DFT results

Task: estimate the PET-MAD-S 1.6 (machine-learned potential) result for monoclinic Mg$_{2}$C$_{3}$ in C2/m (-1.5% biaxial strain in the (100) plane).
Answer: softest optical mode frequency at q = 0 (negative if unstable) 231.8 cm⁻¹

Task: estimate the PBEsol result for orthorhombic NaLi$_{2}$Zr$_{3}$Rh$_{3}$Sn$_{3}$ in Imm2.
Answer: softest optical mode frequency at q = 0 (negative if unstable) 98.12 cm⁻¹